DFT results

Cl-substituted C54-TiSi2(131) (one Ti site, 4.6 Å below the Si/Ti-terminated surface) (chlorine atom shifts off its nominal site on relaxing, crystal axes a < b < c) was studied in rev-vdW-DF2 (remark: a host atom moved far off its site; metastable, as a structure with a displaced host atom lies lower), where its signed vertical distance of Cl above the clean slab's top atoms equals -3.72 Å, its deviation of the chlorine atom from the regular lattice position equals 1.12 Å, its Cl–Si NN distance equals 2.49 Å, its Cl–Ti NN distance equals 2.49 Å, its partial charge on Cl from Bader analysis equals -0.77 e and its maximum displacement of the host atoms equals 1.26 Å. Within rev-vdW-DF2, interstitial Cl in the subsurface of Al-terminated Al3Ta(110) (areal chlorine concentration 1.4 nm⁻², lowest-energy configuration with the atom 2.15–5 Å below the surface) (remark: metastable, as a structure with a displaced host atom lies over 1 eV lower) is found to have a signed vertical distance of Cl above the clean slab's top atoms of -3.22 Å, a Cl–Al NN distance of 2.20 Å, a Cl–Ta NN distance of 2.31 Å and a partial charge on Cl from Bader analysis of -1.36 e. Cl_Co in CoSi(100) (Co/Si-terminated, site depth 4.3 Å) was studied in rev-vdW-DF2 (remark: metastable, as a structure with a displaced host atom lies lower), where its signed vertical distance of Cl above the clean slab's top atoms equals -4.33 Å, its deviation of the chlorine atom from the regular lattice position equals 0.67 Å, its Cl–Si NN distance equals 2.18 Å, its Cl–Co NN distance equals 2.25 Å, its partial charge on Cl from Bader analysis equals -0.88 e and its maximum displacement of the host atoms equals 0.44 Å. Within rev-vdW-DF2, subsurface interstitial Cl under the Si-terminated tetragonal WSi2(112) surface (1.2 Cl atoms/nm², most stable site 2.15 to 4.3 Å deep) (remark: metastable, as a structure with a displaced host atom lies lower) is found to have a signed vertical distance of Cl above the clean slab's top atoms of -4.36 Å, a Cl–Si NN distance of 2.21 Å, a Cl–W NN distance of 2.23 Å and a partial charge on Cl from Bader analysis of -1.13 e.